Within a mean-field microkinetic model on optB88-vdW//rev-vdW-DF2 (worse than guessing on published processes), thermal Ru ALD (Ru(cymene)(CHD) + NH3) on Ru(10-11) (doses: 10 Pa for 2 s then 100 Pa for 10 s, with 5 s purges, chd: 1,3-cyclohexadiene, cymene: p-cymene) (remark: this model missed its lab check; the model has no sink for the precursor's carbon, so any that stays limits growth; no growth of Ru, with solid C favoured; that may be false, as this functional puts deposition too far uphill) is found to have a net Ru growth per cycle (100 °C) of 0.00 atoms/nm², a net Ru growth per cycle (200 °C) of 0.00 atoms/nm² and a net Ru growth per cycle (300 °C) of 0.0057 atoms/nm².